Relaxed structures from a DFT study of interstitial O near the interface of amorphous Al2O3 on monolayer MoS2

They can include metastable forms and reference structures, such as a clean host or a free molecule. Learned potentials proposed many of the starting structures, and made any amorphous part.

A periodic cell (Al60H8Mo16O95S32, charge -1, net moment 1 μB), relaxed in r2SCAN+rVV10:
211
Lattice="12.6898 0 0 0 10.9897 0 0 0 19.6064" pbc="T T T"
S 3.526 1.671 1.542
S 6.689 1.668 1.544
S 5.101 4.415 1.543
S 8.269 4.421 1.545
S 11.445 4.417 1.538
S 0.345 7.164 1.517
S 3.528 7.156 1.535
S 9.843 7.173 1.54
S 5.113 9.905 1.546
S 0.317 1.686 1.604
S 9.854 1.671 1.554
S 1.92 4.414 1.563
S 6.69 7.162 1.552
S 1.952 9.903 1.551
S 8.27 9.906 1.551
S 11.414 9.913 1.552
Mo 8.266 0.748 3.104
Mo 11.435 0.746 3.118
Mo 1.936 0.76 3.096
Mo 5.105 0.751 3.101
Mo 0.335 3.521 3.131
Mo 3.516 3.5 3.106
Mo 6.686 3.5 3.103
Mo 9.855 3.514 3.104
Mo 5.105 6.242 3.104
Mo 8.272 6.248 3.111
Mo 1.932 6.254 3.089
Mo 11.442 6.261 3.078
Mo 0.327 8.991 3.079
Mo 3.532 8.98 3.098
Mo 6.692 8.989 3.113
Mo 9.853 8.993 3.115
S 11.433 4.458 4.643
S 0.34 7.168 4.642
S 1.918 9.89 4.607
S 0.344 1.672 4.672
S 3.52 1.663 4.651
S 6.685 1.668 4.665
S 9.849 1.678 4.658
S 1.933 4.436 4.669
S 5.102 4.411 4.667
S 8.266 4.417 4.668
S 3.517 7.155 4.661
S 6.687 7.156 4.674
S 9.866 7.16 4.665
S 5.102 9.909 4.666
S 8.272 9.909 4.678
S 11.449 9.9 4.667
H 1.971 10.599 6.597
H 9.222 1.744 7.023
H 3.232 2.346 7.337
O 11.676 3.401 7.256
O 2.253 2.629 7.374
O 9.925 4.919 7.428
O 2.344 10.882 7.447
H 9.222 4.331 7.744
O 11.696 6.741 7.677
O 8.494 6.977 7.699
O 10.521 9.201 7.661
O 12.415 0.591 7.849
O 4.749 2.042 7.776
O 9.571 1.744 7.921
O 0.783 8.905 7.879
O 6.668 4.569 8.022
Al 11.768 4.991 8.004
O 0.986 5.332 8.031
O 3.84 4.784 8.105
Al 10.114 7.571 8.116
Al 1.401 1.27 8.229
Al 11.998 9.837 8.233
Al 11.413 2.014 8.256
Al 0.743 7.133 8.289
O 2.749 7.561 8.305
Al 5.264 3.625 8.395
O 4.59 9.895 8.44
Al 2.143 4.086 8.456
Al 7.206 6.138 8.514
Al 2.537 9.351 8.471
O 5.62 7.132 8.579
Al 5.202 0.61 8.687
Al 3.979 6.412 8.759
O 6.879 1.078 9.111
O 0.482 2.676 9.231
Al 8.598 1.416 9.401
Al 5.56 8.713 9.365
O 2.417 1.098 9.67
O 11.576 4.838 9.811
O 10.151 7.26 9.875
O 10.903 1.934 9.991
O 0.291 7.31 10.027
O 12.037 9.888 10.023
O 2.595 3.769 10.149
O 9.4 0.047 10.172
O 5.252 3.383 10.193
O 2.204 9.643 10.246
O 7.611 6.19 10.29
O 6.905 9.361 10.251
O 4.908 0.546 10.507
O 3.712 6.161 10.525
O 8.051 2.584 10.637
Al 1.628 2.358 10.652
Al 11.801 3.322 10.678
Al 11.544 6.42 10.701
Al 11.258 0.278 10.833
Al 6.23 1.937 10.852
O 4.686 8.564 10.9
Al 0.61 8.854 10.912
Al 3.176 0.132 10.952
Al 3.991 4.449 11.094
Al 8.26 10.109 11.073
Al 8.951 7.139 11.251
O 0.215 0.866 11.417
Al 3.447 7.559 11.635
Al 5.676 9.945 11.743
O 0.505 3.225 11.845
Al 6.854 5.615 11.755
O 9.172 8.827 11.823
O 7.102 0.18 12.007
O 10.581 3.571 12.027
Al 8.873 3.14 12.064
O 10.267 6.261 12.086
O 2.646 1.671 12.154
O 12.594 5.704 12.25
O 1.795 7.944 12.161
O 5.336 4.962 12.279
O 12.087 8.441 12.339
O 3.955 10.352 12.434
O 10.661 10.823 12.515
O 5.906 2.285 12.623
O 2.888 4.388 12.641
O 7.73 4.325 12.68
O 7.757 6.803 12.717
Al 0.786 1.532 12.927
Al 10.542 9.09 12.975
Al 1.022 4.434 13.091
Al 10.975 4.975 13.083
Al 0.482 7.18 13.134
O 8.866 1.821 13.209
O 6.249 9.03 13.197
O 4.042 7.136 13.325
Al 7.122 1.255 13.615
Al 3.235 2.715 13.618
Al 10.353 1.049 13.721
Al 6.116 3.829 13.677
O 1.459 0.039 13.826
Al 3.196 10.834 13.885
Al 3.409 5.603 14.017
O 12.035 1.552 14.098
O 1.506 2.863 14.145
Al 8.134 5.75 14.084
O 1.578 5.883 14.155
Al 4.951 8.399 14.17
O 12.206 4.357 14.311
O 9.67 4.831 14.305
O 4.364 3.896 14.484
O 9.512 8.664 14.459
O 3.781 1.308 14.672
O 12.121 7.168 14.68
O 6.908 2.629 14.82
O 6.586 5.266 14.804
Al 7.528 9.15 14.754
O 6.987 10.917 14.808
O 3.709 9.507 14.95
O 11.756 9.782 14.998
Al 0.312 10.962 15.139
O 9.804 0.445 15.23
Al 12.628 2.845 15.39
O 6.067 8.249 15.508
Al 0.096 5.656 15.665
O 8.498 6.593 15.705
Al 10.172 7.137 15.749
O 3.674 5.879 15.82
Al 9.951 4.358 16.024
Al 12.574 8.395 16.02
Al 10.083 9.809 16.035
O 10.841 2.829 16.234
Al 4.464 4.346 16.248
O 1.204 9.637 16.241
O 0.553 1.317 16.282
Al 4.125 1.452 16.421
O 11.047 5.678 16.403
O 8.289 9.63 16.43
O 0.717 4.129 16.486
Al 2.937 9.541 16.531
Al 7.114 0.031 16.647
Al 7.065 2.767 16.585
Al 7.141 5.527 16.582
O 1.004 7.014 16.632
Al 9.891 1.408 16.694
O 3.397 3.028 16.829
O 8.38 4.146 16.772
O 10.92 8.344 16.791
O 5.78 1.328 16.89
O 5.951 4.103 17.05
Al 2.678 6.63 17.124
O 3.061 0.217 17.229
O 8.2 1.455 17.152
Al 5.622 8.086 17.2
O 3.69 8.149 17.34
O 10.6 0.012 17.506
Al 2.009 3.836 17.628
Al 1.407 0.799 17.706
O 6.376 6.658 17.682
O 5.996 9.798 17.701
H 11.381 10.873 18.078
O 2.662 5.304 18.221
H 5.488 10.235 18.395
O 1.57 2.378 18.581
O 0.364 10.851 18.705
H 0.591 10.013 19.11
H 1.037 2.388 19.399

A periodic cell (Al60H8Mo16O95S32, net moment 2 μB), relaxed in r2SCAN+rVV10:
211
Lattice="12.6898 0 0 0 10.9897 0 0 0 19.6064" pbc="T T T"
S 0.338 7.111 1.535
S 0.312 1.63 1.618
S 3.518 1.617 1.555
S 6.682 1.615 1.56
S 9.848 1.614 1.572
S 1.915 4.363 1.578
S 5.095 4.363 1.558
S 8.261 4.369 1.564
S 11.437 4.363 1.554
S 3.522 7.105 1.55
S 6.684 7.109 1.568
S 9.836 7.118 1.558
S 1.943 9.85 1.565
S 5.105 9.852 1.562
S 8.262 9.853 1.567
S 11.412 9.86 1.567
Mo 1.93 0.704 3.11
Mo 5.096 0.699 3.115
Mo 8.257 0.694 3.12
Mo 11.43 0.691 3.136
Mo 3.51 3.448 3.119
Mo 6.678 3.448 3.119
Mo 0.329 3.466 3.144
Mo 9.848 3.459 3.119
Mo 1.927 6.201 3.103
Mo 5.098 6.191 3.118
Mo 8.264 6.195 3.129
Mo 11.434 6.206 3.096
Mo 0.323 8.937 3.095
Mo 3.523 8.929 3.113
Mo 6.683 8.937 3.128
Mo 9.847 8.94 3.129
S 11.427 4.398 4.649
S 1.914 9.837 4.621
S 0.342 1.619 4.682
S 3.514 1.611 4.663
S 6.676 1.615 4.678
S 9.843 1.622 4.668
S 1.929 4.384 4.678
S 5.095 4.36 4.679
S 8.258 4.363 4.681
S 0.338 7.114 4.652
S 3.511 7.104 4.674
S 6.678 7.105 4.688
S 9.857 7.109 4.675
S 11.441 9.841 4.678
S 5.094 9.858 4.678
S 8.264 9.855 4.689
H 1.954 10.597 6.601
H 9.245 1.786 7.034
O 11.701 3.419 7.245
H 3.256 2.364 7.334
O 2.272 2.648 7.358
O 9.96 4.924 7.393
O 2.356 10.896 7.431
H 9.26 4.347 7.734
O 11.708 6.765 7.664
O 8.501 6.993 7.689
O 10.534 9.218 7.686
O 12.428 0.607 7.832
O 4.756 2.058 7.763
O 9.595 1.775 7.931
O 0.8 8.923 7.858
O 6.678 4.588 8.01
Al 11.793 5.013 7.999
O 0.997 5.351 8.017
O 3.852 4.804 8.093
Al 10.12 7.552 8.118
Al 1.421 1.29 8.213
Al 12.042 9.866 8.234
Al 11.446 2.04 8.274
Al 0.769 7.154 8.286
O 2.756 7.577 8.3
Al 5.275 3.641 8.389
Al 2.162 4.106 8.441
O 4.588 9.908 8.442
Al 7.212 6.156 8.514
Al 2.57 9.373 8.471
O 5.63 7.152 8.575
Al 5.208 0.628 8.684
Al 3.991 6.429 8.758
O 6.886 1.093 9.097
O 0.482 2.682 9.204
Al 8.601 1.433 9.399
Al 5.569 8.73 9.371
O 2.424 1.116 9.659
O 11.58 4.86 9.801
O 10.157 7.282 9.872
O 10.914 1.953 10.001
O 0.295 7.333 10.014
O 12.043 9.909 10.015
O 2.593 3.786 10.136
O 9.405 0.058 10.162
O 5.254 3.397 10.183
O 2.207 9.665 10.239
O 7.621 6.206 10.288
O 6.915 9.375 10.256
O 4.913 0.568 10.5
O 3.717 6.173 10.518
Al 1.625 2.374 10.638
O 8.051 2.595 10.638
Al 11.783 3.354 10.693
Al 11.556 6.443 10.708
Al 11.251 0.294 10.835
Al 6.229 1.953 10.853
O 4.691 8.576 10.902
Al 0.626 8.868 10.916
Al 3.183 0.156 10.951
Al 3.992 4.461 11.09
Al 8.268 10.125 11.081
Al 8.952 7.161 11.261
O 0.219 0.869 11.408
Al 3.459 7.563 11.638
O 0.498 3.232 11.831
Al 6.856 5.631 11.752
O 9.188 8.846 11.829
Al 5.682 9.955 11.753
O 7.105 0.192 12.011
O 10.57 3.599 12.031
O 2.642 1.683 12.142
Al 8.864 3.157 12.07
O 10.274 6.283 12.079
O 12.598 5.716 12.238
O 1.804 7.954 12.153
O 5.337 4.975 12.271
O 12.096 8.454 12.327
O 3.961 10.373 12.432
O 10.66 10.84 12.512
O 5.904 2.3 12.621
O 2.888 4.396 12.632
O 7.726 4.343 12.684
O 7.758 6.82 12.716
Al 0.794 1.538 12.922
Al 10.56 9.108 12.994
Al 1.021 4.442 13.085
Al 10.97 5.001 13.088
Al 0.493 7.189 13.128
O 8.863 1.838 13.212
O 6.246 9.039 13.207
O 4.044 7.14 13.328
Al 7.117 1.27 13.619
Al 3.236 2.725 13.612
Al 10.35 1.065 13.72
Al 6.113 3.845 13.676
O 1.459 0.046 13.825
Al 3.197 10.84 13.885
Al 3.406 5.609 14.019
O 12.037 1.561 14.09
O 1.503 2.873 14.134
Al 8.123 5.772 14.091
O 1.579 5.891 14.147
Al 4.947 8.403 14.178
O 12.203 4.371 14.303
O 9.666 4.865 14.307
O 4.36 3.909 14.48
O 9.51 8.671 14.466
O 3.778 1.319 14.668
O 12.126 7.178 14.666
O 6.902 2.645 14.821
O 6.575 5.283 14.807
Al 7.521 9.163 14.762
O 6.985 10.93 14.811
O 3.692 9.506 14.948
O 11.756 9.785 14.964
Al 0.298 10.982 15.127
O 9.808 0.455 15.229
Al 12.624 2.859 15.383
O 6.061 8.262 15.517
Al 0.092 5.67 15.659
O 8.483 6.613 15.716
O 3.664 5.883 15.829
Al 10.157 7.154 15.756
Al 9.946 4.377 16.023
Al 12.571 8.404 16.001
Al 10.077 9.822 16.031
O 10.836 2.847 16.221
Al 4.465 4.354 16.244
O 0.544 1.33 16.276
O 1.18 9.666 16.272
Al 4.121 1.464 16.419
O 11.043 5.699 16.4
O 8.288 9.645 16.435
O 0.712 4.142 16.479
Al 2.924 9.548 16.531
Al 7.062 2.783 16.585
Al 7.133 5.544 16.59
O 1.003 7.032 16.622
Al 7.111 0.046 16.651
Al 9.887 1.428 16.687
O 3.394 3.041 16.831
O 8.376 4.163 16.774
O 10.925 8.364 16.786
O 5.776 1.341 16.894
O 5.947 4.117 17.056
Al 2.67 6.637 17.131
O 3.058 0.226 17.224
O 8.198 1.471 17.152
Al 5.615 8.102 17.208
O 3.68 8.161 17.347
O 10.608 0.036 17.501
Al 2.001 3.844 17.624
Al 1.397 0.794 17.695
O 6.368 6.674 17.697
O 5.993 9.815 17.709
H 11.374 10.916 18.091
O 2.63 5.315 18.236
H 5.446 10.274 18.355
O 1.554 2.378 18.576
O 0.404 10.861 18.769
H 0.504 9.913 18.865
H 1.02 2.396 19.389

A periodic cell (Al60H8Mo16O95S32, charge -2), relaxed in r2SCAN+rVV10:
211
Lattice="12.6898 0 0 0 10.9897 0 0 0 19.6064" pbc="T T T"
S 0.362 1.676 1.646
S 3.571 1.657 1.589
S 6.734 1.656 1.599
S 9.897 1.658 1.605
S 1.964 4.398 1.611
S 5.148 4.399 1.598
S 8.313 4.41 1.605
S 11.487 4.405 1.59
S 0.385 7.146 1.564
S 3.574 7.138 1.582
S 6.737 7.147 1.607
S 9.883 7.159 1.598
S 1.992 9.888 1.591
S 5.162 9.89 1.596
S 8.312 9.891 1.606
S 11.453 9.897 1.598
Mo 1.978 0.745 3.139
Mo 1.974 6.239 3.136
Mo 11.486 6.246 3.131
Mo 0.369 8.975 3.121
Mo 3.575 8.964 3.141
Mo 5.147 0.736 3.152
Mo 8.311 0.732 3.157
Mo 11.482 0.73 3.162
Mo 0.377 3.507 3.18
Mo 3.559 3.485 3.156
Mo 6.731 3.486 3.162
Mo 9.903 3.501 3.158
Mo 5.15 6.228 3.156
Mo 8.315 6.236 3.172
Mo 6.737 8.974 3.169
Mo 9.897 8.981 3.17
S 1.959 9.873 4.646
S 3.559 1.645 4.699
S 0.389 1.656 4.718
S 6.728 1.65 4.72
S 9.901 1.661 4.703
S 1.976 4.423 4.719
S 5.142 4.397 4.721
S 8.315 4.402 4.729
S 11.48 4.444 4.702
S 3.558 7.143 4.709
S 6.728 7.143 4.735
S 0.386 7.157 4.691
S 9.91 7.152 4.723
S 5.141 9.893 4.715
S 8.318 9.894 4.737
S 11.495 9.885 4.719
H 1.855 10.591 6.645
H 9.08 1.873 7.007
O 11.705 3.358 7.233
H 3.203 2.323 7.35
O 2.229 2.603 7.384
H 9.196 4.808 7.533
O 9.961 5.388 7.51
O 2.293 10.896 7.453
O 11.809 6.763 7.619
O 10.5 9.06 7.574
O 8.218 7.316 7.723
O 4.745 2.062 7.779
O 12.354 0.558 7.861
O 9.481 1.733 7.869
Al 11.727 4.983 7.913
O 0.769 8.92 7.895
O 6.63 4.636 7.963
O 1.022 5.32 8.042
Al 10.002 7.363 7.966
Al 11.311 1.985 8.146
O 3.81 4.774 8.114
Al 11.922 9.758 8.21
Al 1.337 1.27 8.258
Al 0.755 7.12 8.282
O 2.71 7.574 8.31
Al 5.256 3.66 8.378
O 4.541 9.921 8.447
Al 2.11 4.047 8.481
Al 7.121 6.235 8.467
Al 2.49 9.366 8.479
O 5.509 7.139 8.59
Al 5.167 0.628 8.696
Al 3.903 6.4 8.771
O 6.848 1.093 9.118
O 0.536 2.686 9.28
Al 5.512 8.72 9.348
Al 8.569 1.429 9.382
O 2.413 1.075 9.677
O 11.599 4.81 9.758
O 10.122 7.185 9.779
O 10.902 1.918 9.915
O 0.283 7.302 10.031
O 11.979 9.857 10.007
O 9.373 0.054 10.131
O 5.28 3.419 10.184
O 2.637 3.753 10.169
O 6.845 9.388 10.242
O 7.562 6.185 10.251
O 2.174 9.633 10.265
O 4.892 0.562 10.52
O 3.666 6.165 10.545
O 8.045 2.585 10.629
Al 11.846 3.286 10.595
Al 11.518 6.386 10.605
Al 1.674 2.358 10.668
Al 11.233 0.277 10.789
Al 6.223 1.954 10.836
O 4.652 8.574 10.9
Al 0.567 8.851 10.904
Al 3.167 0.106 10.953
Al 8.236 10.103 11.018
Al 4.002 4.462 11.099
Al 8.944 7.105 11.152
O 0.176 0.832 11.422
Al 3.412 7.573 11.635
Al 6.848 5.609 11.727
O 9.149 8.798 11.726
Al 5.673 9.946 11.726
O 0.512 3.199 11.847
O 7.111 0.173 12.002
Al 8.888 3.14 12.04
O 10.601 3.545 11.976
O 10.265 6.245 12.024
O 2.642 1.653 12.167
O 12.591 5.687 12.243
O 1.765 7.949 12.179
O 5.332 4.971 12.286
O 12.059 8.45 12.343
O 3.955 10.345 12.443
O 10.613 10.812 12.48
O 5.902 2.287 12.61
O 7.731 4.319 12.656
O 2.883 4.385 12.652
O 7.765 6.795 12.677
Al 0.767 1.519 12.913
Al 10.482 9.072 12.889
Al 10.984 4.958 13.023
Al 1.012 4.423 13.083
Al 0.443 7.177 13.115
O 8.869 1.833 13.201
O 6.249 9.025 13.182
O 4.019 7.143 13.329
Al 7.126 1.255 13.591
Al 3.225 2.715 13.622
Al 10.347 1.032 13.7
Al 6.118 3.83 13.662
O 1.454 0.034 13.829
Al 3.19 10.839 13.884
Al 3.391 5.607 14.016
Al 8.145 5.748 14.041
O 12.03 1.53 14.099
O 1.499 2.852 14.15
O 1.558 5.873 14.166
Al 4.943 8.407 14.153
O 12.197 4.34 14.298
O 9.684 4.829 14.264
O 9.496 8.692 14.404
O 4.367 3.892 14.482
O 3.774 1.31 14.677
O 12.091 7.162 14.679
Al 7.526 9.152 14.723
O 6.907 2.627 14.804
O 6.6 5.267 14.782
O 6.979 10.92 14.79
O 3.715 9.518 14.954
O 11.759 9.79 15.042
Al 0.314 10.964 15.145
O 9.796 0.439 15.214
Al 12.63 2.837 15.378
O 6.063 8.247 15.488
Al 0.101 5.645 15.642
O 8.521 6.593 15.661
Al 10.207 7.11 15.706
O 3.667 5.871 15.822
Al 9.961 4.344 15.983
Al 12.568 8.399 16.025
Al 10.078 9.796 16.006
O 10.843 2.816 16.22
Al 4.473 4.344 16.236
O 1.213 9.632 16.249
O 0.557 1.317 16.289
Al 4.126 1.454 16.422
O 11.055 5.654 16.39
O 8.283 9.624 16.405
O 0.72 4.122 16.478
Al 7.16 5.531 16.548
Al 2.943 9.542 16.533
Al 7.115 0.029 16.624
Al 7.071 2.768 16.564
O 0.997 7.012 16.621
Al 9.891 1.397 16.677
O 8.39 4.144 16.739
O 3.405 3.033 16.836
O 10.899 8.324 16.775
O 5.782 1.328 16.882
O 5.963 4.107 17.034
O 8.2 1.454 17.136
Al 2.67 6.629 17.12
O 3.066 0.218 17.238
Al 5.63 8.082 17.179
O 3.694 8.143 17.335
O 10.587 0.002 17.5
Al 2.009 3.838 17.625
Al 1.409 0.799 17.713
O 6.399 6.66 17.656
O 5.996 9.795 17.686
H 11.367 10.859 18.069
O 2.642 5.311 18.226
H 5.491 10.232 18.381
O 1.579 2.38 18.588
O 0.367 10.85 18.709
H 0.62 10.067 19.199
H 1.066 2.388 19.418

A periodic cell (Al60H8Mo16O95S32), relaxed in HSE06+D3(BJ):
211
Lattice="12.6898 0 0 0 10.9897 0 0 0 19.6064" pbc="T T T"
S 6.965 0.981 1.431
S 10.161 0.977 1.435
S 5.379 3.729 1.439
S 8.557 3.694 1.385
S 11.769 3.694 1.403
S 0.687 6.5 1.401
S 3.814 6.487 1.448
S 6.939 6.494 1.4
S 10.155 6.491 1.393
S 8.543 9.249 1.401
S 11.755 9.254 1.426
S 0.634 1.001 1.521
S 3.815 0.987 1.467
S 2.22 3.733 1.485
S 2.259 9.228 1.483
S 5.385 9.232 1.454
Mo 10.157 2.828 2.948
Mo 8.528 5.539 2.893
Mo 11.785 5.546 2.898
Mo 10.152 8.36 2.924
Mo 2.235 0.077 3.011
Mo 5.399 0.072 2.993
Mo 8.557 0.071 2.962
Mo 11.739 0.065 2.995
Mo 0.631 2.832 3.023
Mo 3.813 2.818 3.003
Mo 6.982 2.813 2.962
Mo 2.232 5.578 2.984
Mo 5.395 5.565 2.974
Mo 0.629 8.312 2.97
Mo 3.826 8.3 3.007
Mo 6.99 8.311 2.963
S 10.155 6.466 4.292
S 3.826 0.986 4.539
S 6.991 0.993 4.516
S 10.139 1.005 4.5
S 5.411 3.734 4.521
S 8.569 3.748 4.479
S 2.229 3.755 4.545
S 11.718 3.776 4.494
S 0.619 6.476 4.495
S 3.821 6.467 4.536
S 7.005 6.469 4.487
S 2.212 9.209 4.512
S 5.421 9.223 4.528
S 8.577 9.228 4.498
S 11.725 9.215 4.512
S 0.631 0.989 4.551
O 10.137 6.412 5.757
H 2.322 9.964 6.615
H 8.843 6.266 6.907
H 9.513 1.461 7.137
H 3.638 1.71 7.339
O 2.671 2.005 7.379
O 11.82 2.914 7.353
O 2.692 10.256 7.456
O 10.967 8.548 7.741
O 5.143 1.418 7.816
O 12.091 5.982 7.783
O 0.089 0.024 7.87
O 9.903 1.069 7.919
O 8.881 6.3 7.874
O 1.168 8.277 7.914
O 7.035 3.949 8.071
O 1.496 4.724 8.108
Al 1.775 0.678 8.242
Al 11.72 1.444 8.228
O 4.252 4.161 8.163
Al 12.429 4.287 8.161
Al 10.633 6.941 8.225
Al 12.417 9.258 8.28
Al 1.177 6.526 8.36
O 3.139 6.955 8.361
Al 5.652 2.986 8.454
Al 2.596 3.416 8.519
Al 2.927 8.753 8.512
O 4.962 9.282 8.474
Al 7.508 5.459 8.69
O 6 6.512 8.65
Al 5.583 10.987 8.737
Al 4.349 5.787 8.822
O 7.253 0.467 9.168
O 0.923 2.141 9.212
Al 8.972 0.803 9.433
Al 5.924 8.11 9.415
O 2.778 0.473 9.688
O 11.991 4.219 9.894
O 10.53 6.615 9.947
O 11.313 1.325 9.984
O 0.67 6.697 10.067
O 12.455 9.298 10.062
O 5.662 2.764 10.244
O 3.033 3.12 10.203
O 9.785 10.432 10.203
O 7.286 8.747 10.279
O 2.584 9.032 10.28
O 7.997 5.584 10.387
O 5.28 10.918 10.542
O 4.096 5.537 10.578
Al 2.009 1.741 10.679
O 8.445 1.971 10.671
Al 12.186 2.683 10.735
Al 11.944 5.8 10.785
Al 11.651 10.673 10.848
Al 6.631 1.31 10.895
O 5.061 7.949 10.939
Al 1.002 8.236 10.952
Al 3.549 10.513 10.981
Al 4.401 3.823 11.146
Al 8.644 9.497 11.103
O 0.593 0.324 11.414
Al 9.351 6.531 11.353
Al 3.83 6.941 11.677
Al 6.051 9.346 11.769
O 0.908 2.636 11.867
Al 7.246 5.014 11.855
O 9.569 8.228 11.869
O 7.48 10.563 12.02
Al 9.255 2.52 12.101
O 10.967 2.935 12.069
O 10.659 5.63 12.146
O 3.027 1.049 12.177
O 2.179 7.328 12.188
O 5.729 4.351 12.331
O 0.293 5.088 12.285
O 12.471 7.811 12.355
O 4.333 9.739 12.454
O 11.072 10.22 12.526
O 6.306 1.67 12.655
O 8.126 3.711 12.724
O 3.288 3.763 12.678
O 8.165 6.191 12.798
Al 1.179 0.934 12.945
Al 10.959 8.499 13.031
Al 1.419 3.822 13.123
Al 11.368 4.34 13.125
O 9.251 1.195 13.228
Al 0.875 6.556 13.159
O 6.632 8.422 13.207
O 4.428 6.521 13.354
Al 7.514 0.639 13.637
Al 3.618 2.098 13.644
Al 10.745 0.439 13.729
Al 6.508 3.199 13.717
O 1.831 10.413 13.819
Al 3.566 10.226 13.894
Al 3.808 4.979 14.038
O 12.422 0.941 14.105
Al 8.539 5.109 14.142
O 1.892 2.247 14.162
O 1.976 5.268 14.167
Al 5.332 7.799 14.178
O 12.603 3.739 14.334
O 10.068 4.191 14.342
O 4.761 3.264 14.508
O 9.896 8.041 14.484
O 4.157 0.689 14.686
O 12.511 6.54 14.692
O 7.304 2.003 14.846
O 6.984 4.633 14.84
Al 7.911 8.536 14.762
O 7.378 10.296 14.815
O 4.081 8.894 14.95
O 12.14 9.146 14.955
Al 0.677 10.347 15.121
O 10.204 10.812 15.232
Al 0.321 2.227 15.403
O 6.453 7.634 15.505
Al 0.484 5.036 15.682
O 8.904 5.95 15.747
O 4.065 5.241 15.835
Al 10.565 6.516 15.773
Al 0.272 7.772 16.008
Al 10.46 9.186 16.034
Al 10.341 3.741 16.061
O 1.572 9.027 16.244
O 0.928 0.691 16.269
O 11.226 2.209 16.252
Al 4.863 3.717 16.264
Al 4.514 0.827 16.429
O 11.442 5.062 16.427
O 8.673 9.013 16.434
O 1.103 3.508 16.494
Al 3.309 8.916 16.523
Al 7.455 2.141 16.605
Al 7.53 4.894 16.614
O 1.395 6.4 16.632
Al 7.499 10.4 16.65
Al 10.274 0.786 16.694
O 3.795 2.403 16.846
O 8.77 3.518 16.808
O 11.32 7.737 16.791
O 6.166 0.7 16.9
O 6.343 3.473 17.079
Al 3.064 6.002 17.122
O 8.588 0.827 17.159
Al 6.004 7.464 17.19
O 3.442 10.579 17.221
O 4.068 7.527 17.328
O 10.985 10.381 17.504
Al 2.401 3.211 17.624
Al 1.788 0.165 17.679
O 6.753 6.04 17.683
O 6.384 9.168 17.701
H 11.775 10.273 18.059
O 3.037 4.681 18.221
H 5.869 9.601 18.385
O 1.943 1.744 18.556
O 0.762 10.227 18.705
H 0.928 9.311 18.908
H 1.368 1.763 19.335
